First-principles data

| formula | symmetry | system | theory | average distance from Al to its 4 nearest neighbors [angstrom] |
|---|---|---|---|---|
| AlGaS2Te | Pmm2 | 2 + 2 superlattice | HSE06 | 2.364 |
| AlAu2Ga4InLa2 | Pmm2, orthorhombic | 1 + 1 superlattice | r²SCAN | 2.616 |